## Heusler LiPd2Ga (space group Fm-3m)
r2SCAN meta-GGA results
width of the hyperbolic range of photon energy: 0.00 eV
chroma C*: 10
lightness L*: 80
redness a*: 4
yellowness b*: 9
least plasma energy over polarisations: 6.98 eV

## SbTeY (space group P4/nmm)
r2SCAN+rVV10 results
width of the hyperbolic range of photon energy: 0.72 eV
chroma C*: 10
lightness L*: 64
redness a*: 5
yellowness b*: -9
least plasma energy over polarisations: 0.80 eV